Calculated properties

At the r²SCAN+rVV10 level, Na2SrZnBi2 (Pmc21) shows a NN Zn–Bi separation of 2.84 Å, a NN Na–Bi separation of 3.11 Å and a NN Sr–Bi separation of 3.35 Å.
At the r²SCAN+rVV10 level, triclinic C16H12O11U (P-1, triclinic) shows a NN H–O separation of 0.98 Å, a NN H–C separation of 1.08 Å, a NN C–O separation of 1.23 Å, a closest C–C contact distance of 1.38 Å and a NN U–O separation of 1.77 Å.
According to r²SCAN+rVV10, triclinic TaH6C2O2Br3 (P-1, triclinic) has a NN H–C separation of 1.09 Å, a NN C–O separation of 1.41 Å, a NN Ta–O separation of 1.82 Å and a NN Ta–Br separation of 2.49 Å.
At the DFT-r2SCAN level, NaHgGaF6 (P-31c) shows a NN Ga–F separation of 1.90 Å, a NN Hg–F separation of 2.31 Å and a NN Na–F separation of 2.34 Å.
At the r²SCAN+rVV10 level, orthorhombic Cl5 Cs1 Ti1 (Imm2, orthorhombic) shows a NN Ti–Cl separation of 2.23 Å and a NN Cs–Cl separation of 3.45 Å.
At the DFT-r2SCAN level, monoclinic Ag1 Cu3 (P2_1/m, monoclinic) shows a closest Cu–Cu contact distance of 2.51 Å and a NN Cu–Ag separation of 2.60 Å.
At the DFT-r2SCAN level, hexagonal Co2 Ga9 La1 (P6/mmm, hexagonal) shows a NN Co–Ga separation of 2.25 Å and a NN La–Ga separation of 3.41 Å.
At the DFT-r2SCAN level, tetragonal B2 Fe5 Sc2 V1 (P4/mbm, tetragonal) shows a NN Fe–B separation of 2.13 Å, a NN V–Fe separation of 2.51 Å and a NN Sc–B separation of 2.61 Å.
At the DFT-r2SCAN level, monoclinic Ba1 Ca9 Sr3 (Cc, monoclinic) shows a closest Ca–Ca contact distance of 3.72 Å, a NN Ba–Ca separation of 3.79 Å, a NN Sr–Ca separation of 3.80 Å and a closest Sr–Sr contact distance of 3.81 Å.
At the DFT-r2SCAN level, tetragonal Co4 Sn1 Ti3 (P4/mmm, tetragonal) shows a NN Ti–Co separation of 2.56 Å and a NN Co–Sn separation of 2.66 Å.
According to DFT-r2SCAN, Cs2KRhH6 (Fm-3m) has a NN Rh–H separation of 1.68 Å, a NN K–H separation of 2.74 Å and a NN Cs–H separation of 3.17 Å.
According to DFT-r2SCAN, tetragonal Ba2 Mg1 Pt4 Sb3 (P-4m2, tetragonal) has a NN Mg–Pt separation of 2.70 Å, a NN Pt–Sb separation of 2.70 Å and a NN Ba–Pt separation of 3.53 Å.
At the DFT-r2SCAN level, tetragonal B2 Mn3 Rh5 (P4/mbm, tetragonal) shows a NN Rh–B separation of 2.12 Å, a NN Mn–Rh separation of 2.58 Å and a NN Mn–B separation of 2.59 Å.
According to DFT-r2SCAN, cubic Ag5 Cd8 (I-43m, cubic) has a NN Ag–Cd separation of 2.85 Å.
According to DFT-r2SCAN, orthorhombic As1 Ir1 Y2 (Amm2, orthorhombic) has a NN Ir–As separation of 2.81 Å and a NN Y–Ir separation of 2.87 Å.
At the r²SCAN+rVV10 level, monoclinic Br3 Pa1 S1 (C2/m, monoclinic) shows a NN Pa–S separation of 2.54 Å and a NN Pa–Br separation of 2.68 Å.
According to DFT-r2SCAN, triclinic Ag2 Ba7 Rh2 (P-1, triclinic) has a closest Ag–Ag contact distance of 2.91 Å, a NN Ba–Rh separation of 3.00 Å and a NN Ba–Ag separation of 3.46 Å.
At the r²SCAN+U+rVV10 level, tetragonal Br4 F2 Tl2 V1 (I4/mmm, tetragonal) shows a NN V–F separation of 1.76 Å, a NN V–Br separation of 2.53 Å and a NN Tl–Br separation of 3.38 Å.
According to r²SCAN+rVV10, monoclinic As2 C1 La6 (P2_1/c, monoclinic) has a NN La–C separation of 2.59 Å and a NN La–As separation of 3.11 Å.
According to DFT-r2SCAN, Sc2Ir3Ga5 (Cmc21) has a NN Ir–Ga separation of 2.50 Å and a NN Sc–Ir separation of 2.64 Å.
According to r²SCAN+rVV10, cubic Ca4 Sb1 Te3 (Pm-3m, cubic) has a NN Ca–Sb separation of 3.17 Å and a NN Ca–Te separation of 3.17 Å.
At the DFT-r2SCAN level, tetragonal Cu1 In1 Pt1 (P4/nmm, tetragonal) shows a NN Pt–Cu separation of 2.60 Å and a NN Pt–In separation of 2.75 Å.
At the r²SCAN+rVV10 level, triclinic C14H15BrINO2 (P-1, triclinic) shows a NN C–I separation of 2.10 Å.
According to r²SCAN+U, monoclinic Mn1 Na1 O8 S2 (C2/m, monoclinic) has a NN S–O separation of 1.44 Å, a NN Mn–O separation of 1.88 Å and a NN Na–O separation of 2.36 Å.
According to DFT-r2SCAN, orthorhombic Mo4 Nb1 W3 (Pmmm, orthorhombic) has a NN W–Mo separation of 2.72 Å and a NN Nb–Mo separation of 2.75 Å.
According to r²SCAN+U+rVV10, triclinic Br6 Cl2 Fe2 In1 (P1, triclinic) has a NN Fe–Cl separation of 2.13 Å, a NN Fe–Br separation of 2.40 Å and a NN In–Br separation of 2.60 Å.
According to DFT-r2SCAN, rhombohedral B1 Ba2 Ga1 Pt6 (R-3m, rhombohedral) has a NN Pt–B separation of 2.16 Å, a NN Pt–Ga separation of 2.60 Å and a NN Ba–Pt separation of 3.22 Å.
According to DFT-r2SCAN, orthorhombic Be1 S2 Zn1 (Pmc2_1, orthorhombic) has a NN Be–S separation of 2.11 Å and a NN Zn–S separation of 2.31 Å.
According to DFT-r2SCAN, tetragonal Mo2 Pd9 Zn1 (P4/mmm, tetragonal) has a NN Mo–Pd separation of 2.68 Å, a closest Pd–Pd contact distance of 2.75 Å and a NN Pd–Zn separation of 2.75 Å.
At the DFT-r2SCAN level, monoclinic Ga4 Pt2 Ti3 (C2/m, monoclinic) shows a NN Pt–Ga separation of 2.51 Å and a NN Ti–Ga separation of 2.72 Å.
According to DFT-r2SCAN, Er2Rh3Si (R-3m) has a NN Rh–Si separation of 2.49 Å and a NN Er–Rh separation of 2.82 Å.
According to DFT-r2SCAN, tetragonal Ba4 Ca1 O15 Zr5 (P4/mmm, tetragonal) has a NN Zr–O separation of 2.03 Å, a NN Ca–O separation of 2.88 Å and a NN Ba–O separation of 2.96 Å.